DFT results

With DFT-r2SCAN, we obtain for U3Fe2PtGa3 [P-6] (remark: doubtful: the cell isn't fully relaxed) an electronic density of states near the Fermi level (within about 0.4 eV) of 1.198 states/eV per atom, a spin polarisation in the vicinity of the Fermi level of 57.66 %, a largest local spin magnetic moment μ_spin of 2.279 Bohr magnetons and an energy of mixing ΔE_mix (reference states: UPtGa and UFeGa, both in space group P-62m) of 24.42 meV/atom. With DFT-PBEsol, we obtain for Co substituting for Ni (14-fold site) in Ni3B [Cmcm] (1 in 18) an electronic density of states near the Fermi level (within about 0.4 eV) of 0.910 states/eV per atom, a spin polarisation in the vicinity of the Fermi level of -7.52 %, a total magnetization of the cell of 0.948 Bohr magnetons and a largest local spin magnetic moment μ_spin of 0.847 Bohr magnetons. With DFT-r2SCAN, we obtain for Sc4GeC2Bi [P-6m2] an electronic density of states near the Fermi level (within about 0.4 eV) of 0.276 states/eV per atom. With DFT-PBEsol, we obtain for Hf substituting for Ti (14-fold site) in Ti4Ru5Al [P4/mmm] (5% Hf) an electronic density of states near the Fermi level (within about 0.4 eV) of 0.296 states/eV per atom. With rev-vdW-DF2, we obtain for Zr2VCN2 [P3m1] an electronic density of states near the Fermi level (within about 0.4 eV) of 0.428 states/eV per atom. With DFT-PBEsol, we obtain for As substituting for Mo in MoP2 [Cmc21] (12.5% As) an electronic density of states near the Fermi level (within about 0.4 eV) of 0.217 states/eV per atom. With optB88-vdW, we obtain for Nb substituting for Ta (site 1 of 2) in Ta2MoSi2C5 [P3m1] (25% Nb) an electronic density of states near the Fermi level (within about 0.4 eV) of 0.447 states/eV per atom. With DFT-HSE06, we obtain for Zr4AgAu3Zn8 [Imm2] an electronic density of states near the Fermi level (within about 0.4 eV) of 0.383 states/eV per atom and an energy of mixing ΔE_mix (reference states: ZrAuZn2 and ZrAgZn2, both in space group Cmcm) of 1.592 meV/atom.